Y2PdAu8 (space group Immm) was studied in r2SCAN, where its unscreened Drude plasma energy equals 4.40 eV, its lowest of the three principal unscreened plasma energies equals 4.26 eV, its first (lowest) plasmon energy equals 10.91 eV, its quasi-static Q_LSPR (−ε_1/ε_2) at 633 nm equals 0.01, its α_s (opaque sample) equals 41 % and its daylight transmittance of a 10 nm film equals 27 %.

ordered Mg0.5Zn0.5Au7 (space group P4/mmm) was studied in r2SCAN, where its unscreened Drude plasma energy equals 7.45 eV, its lowest of the three principal unscreened plasma energies equals 7.24 eV, its quasi-static Q_LSPR (−ε_1/ε_2) at 633 nm equals 3.5, its α_s (opaque sample) equals 21 %, its daylight transmittance of a 10 nm film equals 58 % and its spectral extent of optical hyperbolicity equals 0.00 eV.

Within r2SCAN, Pd4MgSc3 (space group R-3m) is found to have an unscreened Drude plasma energy of 5.78 eV, a first (lowest) plasmon energy of 10.74 eV, a quasi-static Q_LSPR (−ε_1/ε_2) at 633 nm of 0.89, an α_s (opaque sample) of 34 %, a daylight transmittance of a 10 nm film of 53 % and a spectral extent of optical hyperbolicity of 0.00 eV.

Within r2SCAN, ordered AgIn1.5Ga4.5 (space group Immm) is found to have an unscreened Drude plasma energy of 6.31 eV, a lowest of the three principal unscreened plasma energies of 5.54 eV, a first (lowest) plasmon energy of 12.89 eV, a quasi-static Q_LSPR (−ε_1/ε_2) at 633 nm of 1.2, an α_s (opaque sample) of 17 % and a daylight transmittance of a 10 nm film of 10 %.

Y3SbTe2 (space group Immm) was studied in r2SCAN+rVV10, where its unscreened Drude plasma energy equals 4.76 eV, its lowest of the three principal unscreened plasma energies equals 4.40 eV, its first (lowest) plasmon energy equals 1.60 eV, its above-plasmon transparency window width equals 0.00 eV, its α_s (opaque sample) equals 54 % and its daylight transmittance of a 10 nm film equals 64 %.

Within r2SCAN, YRuRhB2 (space group I-4m2) is found to have an unscreened Drude plasma energy of 2.62 eV, a lowest of the three principal unscreened plasma energies of 1.87 eV, a first (lowest) plasmon energy of 14.34 eV, an α_s (opaque sample) of 51 %, a daylight transmittance of a 10 nm film of 33 % and a spectral extent of optical hyperbolicity of 0.00 eV.

Au2AgY4 (space group R-3m) was studied in r2SCAN, where its unscreened Drude plasma energy equals 2.79 eV, its lowest of the three principal unscreened plasma energies equals 2.41 eV, its first (lowest) plasmon energy equals 11.90 eV, its quasi-static Q_LSPR (−ε_1/ε_2) at 633 nm equals 0.75, its α_s (opaque sample) equals 42 % and its daylight transmittance of a 10 nm film equals 53 %.

ordered Sc1.5Al0.5N (space group P6_3/mmc) was studied in r2SCAN, where its unscreened Drude plasma energy equals 3.95 eV, its lowest of the three principal unscreened plasma energies equals 1.36 eV, its first (lowest) plasmon energy equals 13.42 eV, its quasi-static Q_LSPR (−ε_1/ε_2) at 633 nm equals 0.04, its α_s (opaque sample) equals 50 % and its daylight transmittance of a 10 nm film equals 42 %.

Within r2SCAN, Pd6Mg5Y (space group P2/m) is found to have an unscreened Drude plasma energy of 5.70 eV, a lowest of the three principal unscreened plasma energies of 4.74 eV, a first (lowest) plasmon energy of 11.62 eV, a quasi-static Q_LSPR (−ε_1/ε_2) at 633 nm of 0.91, an α_s (opaque sample) of 28 % and a daylight transmittance of a 10 nm film of 38 %.

Within r2SCAN, Al4Ga2La (space group Cmmm) is found to have an unscreened Drude plasma energy of 5.54 eV, a lowest of the three principal unscreened plasma energies of 4.95 eV, a first (lowest) plasmon energy of 14.12 eV, a quasi-static Q_LSPR (−ε_1/ε_2) at 633 nm of 0.41, an α_s (opaque sample) of 28 % and a daylight transmittance of a 10 nm film of 12 %.

Within r2SCAN, ordered LaAu2In0.5Ga1.5 (space group P-4m2) is found to have an unscreened Drude plasma energy of 5.02 eV, a lowest of the three principal unscreened plasma energies of 4.58 eV, a first (lowest) plasmon energy of 11.31 eV, a quasi-static Q_LSPR (−ε_1/ε_2) at 633 nm of 0.37, an α_s (opaque sample) of 38 % and a daylight transmittance of a 10 nm film of 31 %.

Sn (elemental tin) (space group I4/m) was studied in r2SCAN, where its unscreened Drude plasma energy equals 7.88 eV, its lowest of the three principal unscreened plasma energies equals 7.60 eV, its first (lowest) plasmon energy equals 13.54 eV, its quasi-static Q_LSPR (−ε_1/ε_2) at 633 nm equals 1.9, its α_s (opaque sample) equals 13 % and its daylight transmittance of a 10 nm film equals 14 %.

RhNb6Ta (space group Amm2) was studied in r2SCAN, where its unscreened Drude plasma energy equals 6.40 eV, its lowest of the three principal unscreened plasma energies equals 6.25 eV, its quasi-static Q_LSPR (−ε_1/ε_2) at 633 nm equals 0.31, its α_s (opaque sample) equals 31 %, its daylight transmittance of a 10 nm film equals 16 % and its ⟨ε_2^inter⟩ (800–2500 nm) equals 51.

Within r2SCAN, Pd6Y2Si (space group Fm-3m) is found to have an unscreened Drude plasma energy of 2.74 eV, a first (lowest) plasmon energy of 10.77 eV, an α_s (opaque sample) of 43 %, a daylight transmittance of a 10 nm film of 26 % and a ⟨ε_2^inter⟩ (800–2500 nm) of 46.

Within r2SCAN, AlPd5Sc4 (space group P4/mmm) is found to have an unscreened Drude plasma energy of 5.39 eV, a lowest of the three principal unscreened plasma energies of 3.84 eV, a first (lowest) plasmon energy of 11.37 eV, a quasi-static Q_LSPR (−ε_1/ε_2) at 633 nm of 0.69, an α_s (opaque sample) of 37 % and a daylight transmittance of a 10 nm film of 50 %.

Within r2SCAN, ScZn2 (space group Imma) is found to have an unscreened Drude plasma energy of 4.61 eV, a lowest of the three principal unscreened plasma energies of 4.11 eV, a first (lowest) plasmon energy of 13.82 eV, a quasi-static Q_LSPR (−ε_1/ε_2) at 633 nm of 0.55, an α_s (opaque sample) of 40 % and a daylight transmittance of a 10 nm film of 41 %.

GaTi2ScC (space group P4/mmm) was studied in r2SCAN, where its unscreened Drude plasma energy equals 3.40 eV, its lowest of the three principal unscreened plasma energies equals 3.31 eV, its first (lowest) plasmon energy equals 15.44 eV, its α_s (opaque sample) equals 52 %, its daylight transmittance of a 10 nm film equals 19 % and its spectral extent of optical hyperbolicity equals 0.00 eV.

Within r2SCAN, GaPt2Ge (space group Pmmn) is found to have an unscreened Drude plasma energy of 7.33 eV, a lowest of the three principal unscreened plasma energies of 5.89 eV, a first (lowest) plasmon energy of 17.79 eV, a quasi-static Q_LSPR (−ε_1/ε_2) at 633 nm of 0.68, an α_s (opaque sample) of 33 % and a daylight transmittance of a 10 nm film of 37 %.

Within r2SCAN, MgZn2-type Os2Sc is found to have an unscreened Drude plasma energy of 4.10 eV, a lowest of the three principal unscreened plasma energies of 3.21 eV, a first (lowest) plasmon energy of 16.34 eV, a quasi-static Q_LSPR (−ε_1/ε_2) at 633 nm of 0.07, an α_s (opaque sample) of 36 % and a daylight transmittance of a 10 nm film of 14 %.

Cu5Zn4Ga (space group P4/mmm) was studied in r2SCAN, where its unscreened Drude plasma energy equals 8.63 eV, its lowest of the three principal unscreened plasma energies equals 8.09 eV, its first (lowest) plasmon energy equals 13.70 eV, its quasi-static Q_LSPR (−ε_1/ε_2) at 633 nm equals 0.94, its α_s (opaque sample) equals 22 % and its daylight transmittance of a 10 nm film equals 33 %.

GaCo4Mn3 (space group I4/mmm) was studied in r2SCAN, where its unscreened Drude plasma energy equals 2.94 eV, its lowest of the three principal unscreened plasma energies equals 2.73 eV, its α_s (opaque sample) equals 44 %, its daylight transmittance of a 10 nm film equals 18 % and its ⟨ε_2^inter⟩ (800–2500 nm) equals 36.

SnAu9Ca2 (space group R-3m) was studied in r2SCAN, where its unscreened Drude plasma energy equals 4.11 eV, its lowest of the three principal unscreened plasma energies equals 3.89 eV, its quasi-static Q_LSPR (−ε_1/ε_2) at 633 nm equals 0.90, its α_s (opaque sample) equals 32 %, its daylight transmittance of a 10 nm film equals 34 % and its spectral extent of optical hyperbolicity equals 0.00 eV.

Within r2SCAN, Ga2ZrSc2 (space group P4/mbm) is found to have an unscreened Drude plasma energy of 3.77 eV, a lowest of the three principal unscreened plasma energies of 2.53 eV, a first (lowest) plasmon energy of 15.07 eV, a quasi-static Q_LSPR (−ε_1/ε_2) at 633 nm of 0.16, an α_s (opaque sample) of 46 % and a daylight transmittance of a 10 nm film of 39 %.

Al4ZnAu3Y2 (space group P-4m2) was studied in r2SCAN, where its unscreened Drude plasma energy equals 5.40 eV, its lowest of the three principal unscreened plasma energies equals 4.66 eV, its first (lowest) plasmon energy equals 13.77 eV, its quasi-static Q_LSPR (−ε_1/ε_2) at 633 nm equals 0.38, its α_s (opaque sample) equals 39 % and its daylight transmittance of a 10 nm film equals 36 %.

PaMnFeP2 (space group I-4m2) was studied in r2SCAN, where its unscreened Drude plasma energy equals 1.64 eV, its lowest of the three principal unscreened plasma energies equals 1.50 eV, its first (lowest) plasmon energy equals 19.05 eV, its α_s (opaque sample) equals 46 %, its daylight transmittance of a 10 nm film equals 16 % and its spectral extent of optical hyperbolicity equals 0.00 eV.

V2CoNiIr2Al2 (space group P-4m2) was studied in r2SCAN, where its unscreened Drude plasma energy equals 2.85 eV, its lowest of the three principal unscreened plasma energies equals 2.57 eV, its first (lowest) plasmon energy equals 20.02 eV, its α_s (opaque sample) equals 49 %, its daylight transmittance of a 10 nm film equals 22 % and its spectral extent of optical hyperbolicity equals 0.00 eV.

BiTi3N (space group Cmcm) was studied in r2SCAN, where its unscreened Drude plasma energy equals 3.13 eV, its lowest of the three principal unscreened plasma energies equals 2.28 eV, its first (lowest) plasmon energy equals 16.46 eV, its α_s (opaque sample) equals 44 %, its daylight transmittance of a 10 nm film equals 27 % and its spectral extent of optical hyperbolicity equals 0.00 eV.

Pd12La4Ge (space group Im-3m) was studied in r2SCAN, where its unscreened Drude plasma energy equals 3.34 eV, its first (lowest) plasmon energy equals 10.43 eV, its α_s (opaque sample) equals 51 %, its daylight transmittance of a 10 nm film equals 26 % and its ⟨ε_2^inter⟩ (800–2500 nm) equals 23.

Within r2SCAN, SrLa2Au2 (space group P4/mbm) is found to have an unscreened Drude plasma energy of 2.67 eV, a lowest of the three principal unscreened plasma energies of 2.61 eV, a first (lowest) plasmon energy of 11.17 eV, a quasi-static Q_LSPR (−ε_1/ε_2) at 633 nm of 0.65, an α_s (opaque sample) of 38 % and a daylight transmittance of a 10 nm film of 39 %.

ordered NbW0.8Mo0.2 (space group P4/mmm) was studied in r2SCAN, where its unscreened Drude plasma energy equals 7.87 eV, its lowest of the three principal unscreened plasma energies equals 7.41 eV, its first (lowest) plasmon energy equals 12.24 eV, its quasi-static Q_LSPR (−ε_1/ε_2) at 633 nm equals 0.24, its α_s (opaque sample) equals 33 % and its daylight transmittance of a 10 nm film equals 22 %.

B2 AgSc (space group Pm-3m) was studied in r2SCAN, where its unscreened Drude plasma energy equals 5.38 eV, its first (lowest) plasmon energy equals 3.92 eV, its above-plasmon transparency window width equals 0.00 eV, its quasi-static Q_LSPR (−ε_1/ε_2) at 633 nm equals 0.32, its α_s (opaque sample) equals 42 % and its daylight transmittance of a 10 nm film equals 52 %.

Within r2SCAN, Al4Au8La (space group I4/mmm) is found to have an unscreened Drude plasma energy of 4.96 eV, a lowest of the three principal unscreened plasma energies of 4.56 eV, a first (lowest) plasmon energy of 13.24 eV, a quasi-static Q_LSPR (−ε_1/ε_2) at 633 nm of 0.74, an α_s (opaque sample) of 31 % and a daylight transmittance of a 10 nm film of 27 %.